Calculated properties

* dangling bond on a Ga atom bonded to three N, with O added, near the interface of Al2O3 on Al0.25Ga0.75N(0001), 0.8 Å into the Al0.25Ga0.75N from interface 1, the Ga face, (0001), of Al0.25Ga0.75N against Al2O3: r2SCAN (remark: one site in one model; the site was built around H, so may be tight; a lower structure may be missing; the passivant also bonds to other atoms; not checked against measurements) binding energy (positive if bound) relative to a free O atom (charge +1 before and after) 2.22 eV, binding energy (positive if bound) relative to a free O atom (charge 0 before and after) 4.44 eV, binding energy (positive if bound) relative to a free O atom (charge -1 before and after) 6.73 eV, binding energy (positive if bound) relative to a free O atom (Fermi level at the VBM of Al0.25Ga0.75N) 2.22 eV, binding energy (positive if bound) relative to a free O atom (Fermi level at mid-gap of Al0.25Ga0.75N) 4.50 eV, binding energy (positive if bound) relative to a free O atom (Fermi level at the CBM of Al0.25Ga0.75N) 6.73 eV
* As dangling bond backed by one each of Al, Ga and In, with an O atom added, near the interface of Al2O3 on As-terminated In0.5Ga0.5As(001), 0.8 Å into the In0.5Ga0.5As from interface 2, the lower As-terminated (001) face of In0.5Ga0.5As against Al2O3: HISS (remark: one site in one model; the carrier is trapped on other atoms nearby; the site was built around H, so may be tight; a lower structure may be missing; the passivant also bonds to other atoms; not checked against measurements) binding energy (positive if bound) relative to a free O atom (charge 0 before and after) 6.06 eV